According to PET-OMAD-S (machine-learned potential), tetragonal NaAlGeSe4 [I-4, #82] (same cell size and shape as AgAlGeSe4) has a shear modulus (Hill average) of 7.74 GPa, a Young's modulus (Hill average) of 21.70 GPa, an elastic constant C11 of 43.96 GPa, an elastic constant C12 of 27.65 GPa, an elastic constant C13 of 36.36 GPa and an elastic constant C33 of 51.47 GPa. According to PET-OMat-S (machine-learned potential), orthorhombic Ru4Cu3Ag2 [Imm2, #44] has a shear modulus (Hill average) of 41.54 GPa, a Young's modulus (Hill average) of 114.3 GPa, a Poisson's ratio (Hill average) of 0.376, a longitudinal speed of sound in a polycrystal of 4.439 km/s, a transverse speed of sound in a polycrystal of 1.977 km/s and an elastic Debye temperature of 275.1 K. At the SevenNet-0 (machine-learned potential) level, monoclinic MnFePdNi [P2/m, #10] (remark: not the ground state) shows a shear modulus (Hill average) of 45.45 GPa, a Young's modulus (Hill average) of 124.4 GPa, a Poisson's ratio (Hill average) of 0.369, a longitudinal speed of sound in a polycrystal of 4.987 km/s, a transverse speed of sound in a polycrystal of 2.272 km/s and an elastic Debye temperature of 324.2 K. At the DFT-PBEsol level, Mg2SiTe4 [I-42m] shows a shear modulus (Hill average) of 8.46 GPa, a Young's modulus (Hill average) of 22.59 GPa, an elastic constant C11 of 37.32 GPa, an elastic constant C12 of 13.27 GPa and an elastic constant C13 of 20.63 GPa. According to MACE-MPA-0 (machine-learned potential), ε-Au3In has a shear modulus (Hill average) of 11.89 GPa, a Young's modulus (Hill average) of 34.36 GPa, a Poisson's ratio (Hill average) of 0.445, a longitudinal speed of sound in a polycrystal of 2.780 km/s, a transverse speed of sound in a polycrystal of 0.878 km/s and an elastic Debye temperature of 111.6 K. At the PET-OMat-S (machine-learned potential) level, tetragonal Sr2IrPtSi2 [P-4m2, #115] shows a shear modulus (Hill average) of 36.02 GPa, a Young's modulus (Hill average) of 90.54 GPa, an elastic constant C11 of 141.7 GPa, an elastic constant C12 of 45.29 GPa, an elastic constant C13 of 35.76 GPa and an elastic constant C33 of 73.50 GPa. According to BEEF-vdW, trigonal Sn2PtSe6 [P-3m1, #164] (same cell size and shape as Sn2PtS6) has a shear modulus (Hill average) of 18.83 GPa, a Young's modulus (Hill average) of 49.02 GPa, an elastic constant C11 of 137.0 GPa, an elastic constant C12 of 46.47 GPa and an elastic constant C13 of 19.66 GPa. At the BEEF-vdW level, BaZn2As2 [P-3m1] shows a shear modulus (Hill average) of 26.50 GPa, a Young's modulus (Hill average) of 66.88 GPa, an elastic constant C11 of 88.85 GPa, an elastic constant C12 of 19.95 GPa, an elastic constant C13 of 26.92 GPa and an elastic constant C33 of 96.82 GPa. At the PET-OMat-S (machine-learned potential) level, CsInTe [Cmcm] shows a shear modulus (Hill average) of 8.16 GPa, a Young's modulus (Hill average) of 20.60 GPa, a Poisson's ratio (Hill average) of 0.262, a longitudinal speed of sound in a polycrystal of 2.327 km/s, a transverse speed of sound in a polycrystal of 1.322 km/s and an elastic Debye temperature of 123.5 K. According to DFT-r2SCAN, Mg2NbN3 [C2/c] (on the lattice of Mg2SbN3) has a shear modulus (Hill average) of 72.13 GPa, a Young's modulus (Hill average) of 183.7 GPa, a Poisson's ratio (Hill average) of 0.273, a longitudinal speed of sound in a polycrystal of 7.589 km/s and a transverse speed of sound in a polycrystal of 4.240 km/s. According to EAM (force field), orthorhombic Ag7Ni2 [Fmmm, #69] has a shear modulus (Hill average) of 37.69 GPa, a Young's modulus (Hill average) of 101.9 GPa, an energy relative to the I4/mmm structure of 8.58 meV/atom, a Poisson's ratio (Hill average) of 0.352, a longitudinal speed of sound in a polycrystal of 4.052 km/s and a transverse speed of sound in a polycrystal of 1.936 km/s. At the PET-OMat-S (machine-learned potential) level, FeNi4Cu2 [C2/m] shows a shear modulus (Hill average) of 76.51 GPa, a Young's modulus (Hill average) of 199.6 GPa, a Poisson's ratio (Hill average) of 0.304, a longitudinal speed of sound in a polycrystal of 5.531 km/s, a transverse speed of sound in a polycrystal of 2.934 km/s and an elastic Debye temperature of 437.0 K. According to MACE-MPA-0 (machine-learned potential), La3Fe2Ge4 [C2/m] has a shear modulus (Hill average) of 36.10 GPa, a Young's modulus (Hill average) of 91.70 GPa, a Poisson's ratio (Hill average) of 0.270, a longitudinal speed of sound in a polycrystal of 4.061 km/s, a transverse speed of sound in a polycrystal of 2.279 km/s and an elastic Debye temperature of 270.5 K. According to PET-OMat-S (machine-learned potential), orthorhombic In5GaAs3Sb3 [Pmm2, #25] has a shear modulus (Hill average) of 21.66 GPa, a Young's modulus (Hill average) of 55.56 GPa, a Poisson's ratio (Hill average) of 0.283, a Vickers hardness (empirical estimate) of 3.270 GPa, a longitudinal speed of sound in a polycrystal of 3.657 km/s and a transverse speed of sound in a polycrystal of 2.013 km/s. According to SevenNet-l3i5 (machine-learned potential), Li2CaMgCl6 [R3] has a shear modulus (Hill average) of 14.14 GPa, a Young's modulus (Hill average) of 36.75 GPa, an elastic constant C11 of 50.37 GPa, an elastic constant C12 of 21.64 GPa, an elastic constant C13 of 20.05 GPa and an elastic constant C33 of 50.60 GPa. According to DFT-PBEsol, cubic cuprous nitride has a shear modulus (Hill average) of 42.21 GPa, a Young's modulus (Hill average) of 114.5 GPa, an elastic constant C11 of 279.7 GPa, an elastic constant C12 of 59.75 GPa, an elastic constant C44 of 19.33 GPa and a Poisson's ratio (Hill average) of 0.356. According to PET-OMat-S (machine-learned potential), Rh2ZnAuBi8 [I4/mmm] has a shear modulus (Hill average) of 12.82 GPa, a Young's modulus (Hill average) of 35.96 GPa, an elastic constant C11 of 103.3 GPa, an elastic constant C12 of 45.61 GPa, an elastic constant C13 of 43.35 GPa and an elastic constant C33 of 84.25 GPa. At the PET-OMat-S (machine-learned potential) level, HfZr4Ag [P4/mmm] shows a shear modulus (Hill average) of 37.25 GPa, a Young's modulus (Hill average) of 98.51 GPa, an elastic constant C11 of 141.5 GPa, an elastic constant C12 of 47.39 GPa, an elastic constant C13 of 83.78 GPa and an elastic constant C33 of 120.8 GPa. At the PET-OMat-S (machine-learned potential) level, W3Nb3Pt2 [Pmm2] shows a shear modulus (Hill average) of 92.41 GPa, a Young's modulus (Hill average) of 245.6 GPa, a Poisson's ratio (Hill average) of 0.329, a longitudinal speed of sound in a polycrystal of 4.892 km/s, a transverse speed of sound in a polycrystal of 2.472 km/s and an elastic Debye temperature of 322.5 K. At the DFT-r2SCAN level, Cu5Al3 [P3m1] shows a shear modulus (Hill average) of 46.10 GPa, a Young's modulus (Hill average) of 123.4 GPa, an elastic constant C11 of 180.1 GPa, an elastic constant C12 of 106.3 GPa, an elastic constant C13 of 83.82 GPa and an elastic constant C33 of 244.6 GPa. According to Stillinger-Weber (force field), trigonal Cd5ZnS4Te2 [P3m1, #156] has a shear modulus (Hill average) of 29.81 GPa, a Young's modulus (Hill average) of 77.07 GPa, an elastic constant C11 of 103.9 GPa, an elastic constant C12 of 41.57 GPa, an elastic constant C13 of 40.39 GPa and an elastic constant C33 of 104.7 GPa. At the PET-OMat-S (machine-learned potential) level, Cd2Be4Se3Te3 [P3m1] shows a shear modulus (Hill average) of 26.06 GPa, a Young's modulus (Hill average) of 66.81 GPa, an elastic constant C11 of 80.68 GPa, an elastic constant C12 of 30.02 GPa, an elastic constant C13 of 31.00 GPa and an elastic constant C33 of 121.8 GPa. According to rev-vdW-DF2, BSe [R3m] has a shear modulus (Hill average) of 37.77 GPa, a Young's modulus (Hill average) of 90.72 GPa, an elastic constant C11 of 247.6 GPa, an elastic constant C12 of 38.92 GPa and an elastic constant C13 of 7.49 GPa. According to MACE-MPA-0 (machine-learned potential), tetragonal BaZn2Bi2 [I4/mmm, #139] has a shear modulus (Hill average) of 10.92 GPa, a Young's modulus (Hill average) of 29.88 GPa, an elastic constant C11 of 42.85 GPa, an elastic constant C12 of 33.10 GPa, an elastic constant C13 of 33.72 GPa and an elastic constant C33 of 56.28 GPa.